Computed values

r²SCAN+rVV10 gives the 99Ru Mössbauer spectrum of KTl2RuBr8 (space group P2/m) an isomer shift against Ru metal (Ru) of -0.67 mm/s, a quadrupole coupling (Ru) of 0.81 mm/s, a field gradient Vzz (Ru) of 10.4 ×10²¹ V/m² and a field gradient's asymmetry (Ru) of 0.19.
r²SCAN+rVV10 predicts that the Mössbauer hyperfine parameters of 99Ru in TiRuCl6 (space group P31m) has an isomer shift against Ru metal (Ru) of -0.72 mm/s, a quadrupole coupling (Ru) of 0.57 mm/s, a field gradient Vzz (Ru) of 7.34 ×10²¹ V/m² and a field gradient's asymmetry (Ru) of 0.00.
r²SCAN+rVV10 predicts that the Mössbauer hyperfine parameters of 99Ru in SrRuGe (space group P4/nmm) has an isomer shift against Ru metal (Ru) of -0.46 mm/s, a quadrupole coupling (Ru) of 0.58 mm/s, a field gradient Vzz (Ru) of 7.54 ×10²¹ V/m² and a field gradient's asymmetry (Ru) of 0.00.
r2SCAN meta-GGA gives the Mössbauer hyperfine parameters of 99Ru in NaLi2RuH5 (space group Immm) an isomer shift against Ru metal (Ru) of -0.40 mm/s, a quadrupole coupling (Ru) of 1.10 mm/s, a field gradient Vzz (Ru) of 14.2 ×10²¹ V/m² and a field gradient's asymmetry (Ru) of 0.48.
r2SCAN meta-GGA gives the Mössbauer hyperfine parameters of 99Ru in Ag2RuF6 (space group P42/mnm) an isomer shift against Ru metal (Ru) of -0.38 mm/s, a quadrupole coupling (Ru) of 1.60 mm/s, a field gradient Vzz (Ru) of 20.7 ×10²¹ V/m² and a field gradient's asymmetry (Ru) of 0.08.
r2SCAN meta-GGA gives the Mössbauer hyperfine parameters of 99Ru in NbRuB (space group P-62m) an isomer shift against Ru metal (Ru) of -0.04 mm/s, a quadrupole coupling (Ru) of 0.52 mm/s, a field gradient Vzz (Ru) of 6.68 ×10²¹ V/m² and a field gradient's asymmetry (Ru) of 0.55.
r2SCAN meta-GGA predicts that the Mössbauer hyperfine parameters of 99Ru in Ca2PdRuO6 (space group C2/m) has an isomer shift against Ru metal (Ru) of -0.08 mm/s, a quadrupole coupling (Ru) of -0.21 mm/s, a field gradient Vzz (Ru) of -2.67 ×10²¹ V/m² and a field gradient's asymmetry (Ru) of 0.94.
r2SCAN meta-GGA predicts that the Mössbauer hyperfine parameters of 99Ru in ScCrRu2C (space group P4/mmm) has an isomer shift against Ru metal (Ru) of -0.24 mm/s, a quadrupole coupling (Ru) of 0.52 mm/s, a field gradient Vzz (Ru) of 6.70 ×10²¹ V/m² and a field gradient's asymmetry (Ru) of 0.86.